Calculated properties

DFT-r2SCAN predicts that HfFeGe2 [Pbam] has a density of states at the Fermi energy including spin-orbit interaction of 0.42 per eV per atom. DFT-r2SCAN predicts that CaAu10In [#47] has a density of states at the Fermi energy including spin-orbit interaction of 0.32 per eV per atom.